Q: What does r²SCAN give for a Br atom occupying a Se lattice site in NaAlSe2 [I-42d] (1 in 16)?
A: The computed largest Eg near the Fermi energy is 2.523 eV and the computed occupied-unoccupied gap is 0.290 eV.

Task: estimate the PBEsol result for CaZn7O8 [P3m1] (remark: doubtful).
Answer: static εr 9.9

Task: estimate the PBEsol result for Co2RhAg2Al5 [Amm2].
Answer: density of electronic states g(E) within roughly 0.4 eV on either side of the Fermi level 0.388 states/eV per atom

Task: estimate the PBEsol result for Sc substituting for Ag in PtAg3 [Pm-3m] (1 in 24).
Answer: density of electronic states g(E) within roughly 0.4 eV on either side of the Fermi level 0.288 states/eV per atom